Simulation summary

HfTiNbN3 in No. 107, at 3 GPa by LDA → density of states within about 0.2 eV of the Fermi level 0.335 states/eV per atom
LaIn2BiTe4 in No. 10 by PBEsol → lowest optical phonon at the zone centre (negative if imaginary) 21.15 cm⁻¹
Ge3Sn2S5Se5 in P3m1 by HSE06+D3(BJ) → formation energy -0.35 eV/atom
CoPd2Si6 in No. 164 by r2SCAN → resistivity from phonons at 300 K (in the basal plane) 17.14 μΩ cm, resistivity from phonons at 300 K (along c) 28.41 μΩ cm, electron-phonon coupling constant λ 0.354, electrons' mean free path at 300 K 10.83 nm
HgZn3Se2Te2 in No. 8 by PET-OMAD-S (machine-learned potential) → lowest optical phonon at the zone centre (negative if imaginary) 24.05 cm⁻¹
Ag2ZnI4 in P-42m by r2SCAN → hole mass (harmonic mean over directions) 0.617 m_e
MgCd2WO6 in No. 146 by HSE06 → theoretical smallest direct gap 4.096 eV
K2MgCdSb2 in No. 115 by WC → volume 30.9 Å³/atom